Computed values

## OH-terminated α-cristobalite SiO₂(101) bearing 4.9 single Si–OH groups per square nanometer, O atom (in C9H23HfN2O; bonded to C and Hf; accepting an H bond from O) of the adsorbed product of the step O-Hf(NEtMe)3* + iPrOH → O-Hf(NEtMe)2(OiPr)* + HNEtMe (earlier: Hf(NEtMe)4 binds at O-H and loses NEtMe as HNEtMe), coverage 0.61 per nm²
r2SCAN ΔSCF on r2SCAN+rVV10 geometries results
remark: its lab check passed, but had no case like this; the product may have lower forms
O 1s binding energy (referenced to the vacuum level of the adsorbate-free surface, calibrated to one measured line): 536.51 eV
O 1s BE shift from the substrate signal: -1.46 eV
ΔBE_initial(O 1s) vs. substrate peak: -0.71 eV
final-state contribution to the O 1s core-level shift relative to the substrate peak: -0.75 eV

## clean (001) face of HfO₂ in the monoclinic phase, surface O atom (bonded to W of the adsorbate; 2.8 Å above the adsorbate-free surface's top heavy atom) beside reacted WF6 (split into F5OW (with O from the slab, on Hf) and F (on Hf)), coverage 0.95 per nm²
r2SCAN ΔSCF on r2SCAN+rVV10 geometries results
remark: its lab check passed, but had no case like this; the surface is metastable, as it has a lower form; other products may be lower; less sure, as electrons probably drifted into a level that the hole pulls down
O 1s binding energy (referenced to the vacuum level of the adsorbate-free surface, calibrated to one measured line): 538.30 eV
O 1s BE shift from the substrate signal: 2.26 eV
final-state contribution to the O 1s core-level shift relative to the substrate peak: 0.24 eV

## clean (0001) face of Al₂O₃ in the alpha phase, O atom (in C3H5O2; bonded to C; accepting an H bond from O) of reacted EtCOOH (split into C3H5O2 (on Al) and H (on O)), coverage 0.73 per nm²
PBEsol ΔSCF on r2SCAN+rVV10 geometries results
remark: other products may be lower
O 1s binding energy (referenced to the vacuum level of the adsorbate-free surface, calibrated to one measured line): 537.09 eV
O 1s BE shift from the substrate signal: 1.63 eV